At the transition-state theory on optB88-vdW//r2SCAN+rVV10 level, (2,4-dimethylpentadienyl)(ethylcyclopentadienyl)ruthenium adsorbed on bare W(110) surface (1.13 nm² cell) (remark: not checked against measurements; crowded by its periodic images; the adsorbed molecule has a nearly broken bond) shows an Arrhenius desorption activation energy of the intact molecule at 250 °C of 3.69 eV, a common logarithm of k_des in s⁻¹ for the molecularly adsorbed species leaving intact at 150 °C of -23.9, a common logarithm of k_des in s⁻¹ for the molecularly adsorbed species leaving intact at 250 °C of -15.5, a common logarithm of k_des in s⁻¹ for the molecularly adsorbed species leaving intact at 350 °C of -9.8 and a common logarithm of k_des in s⁻¹ for the molecularly adsorbed species leaving intact at 450 °C of -5.7.
According to transition-state theory on optB88-vdW//r2SCAN+rVV10, MoCl5 adsorbed on a-SiO2 surface covered with fluorine at 4.1 atoms/nm² (1.45 nm² cell) (remark: not checked against measurements; one patch of a glass that a learned potential made; the slab has a lower form) has an Arrhenius desorption activation energy of the intact molecule at 250 °C of 0.72 eV, a common logarithm of k_des in s⁻¹ for the molecularly adsorbed species leaving intact at 150 °C of 8.6, a common logarithm of k_des in s⁻¹ for the molecularly adsorbed species leaving intact at 250 °C of 10.3, a common logarithm of k_des in s⁻¹ for the molecularly adsorbed species leaving intact at 350 °C of 11.4 and a common logarithm of k_des in s⁻¹ for the molecularly adsorbed species leaving intact at 450 °C of 12.1.
At the transition-state theory on ωB97M-V//r2SCAN+rVV10 level, MoO2Cl2 adsorbed on a full inhibitor layer of benzotriazole (bound by benzotriazole + OH* → C6H4N3* + H2O; 3.6 per nm²), less one molecule per cell, on amorphous Al2O3 surface bearing 7.2 OH groups per nm² (1.11 nm² cell) (remark: not checked against measurements; one patch of a glass that a learned potential made; the slab has a lower form; with estimated vibrations) shows an Arrhenius desorption activation energy of the intact molecule at 400 °C of 1.27 eV, a common logarithm of k_des in s⁻¹ for the molecularly adsorbed species leaving intact at 250 °C of 6.1, a common logarithm of k_des in s⁻¹ for the molecularly adsorbed species leaving intact at 400 °C of 8.9 and a common logarithm of k_des in s⁻¹ for the molecularly adsorbed species leaving intact at 550 °C of 10.6.
At the transition-state theory on r2SCAN+rVV10 level, (tert-butyl)(dimethylamino)dimethylsilane adsorbed on bare Ru(0001) (1.01 nm² cell) shows an Arrhenius desorption activation energy of the intact molecule at 250 °C of 1.33 eV, a lg(A/s⁻¹) for desorption of the undissociated molecule, T = 250 °C of 19.8, a common logarithm of k_des in s⁻¹ for the molecularly adsorbed species leaving intact at 150 °C of 3.9, a common logarithm of k_des in s⁻¹ for the molecularly adsorbed species leaving intact at 250 °C of 7.0, a common logarithm of k_des in s⁻¹ for the molecularly adsorbed species leaving intact at 350 °C of 9.0 and a common logarithm of k_des in s⁻¹ for the molecularly adsorbed species leaving intact at 450 °C of 10.5.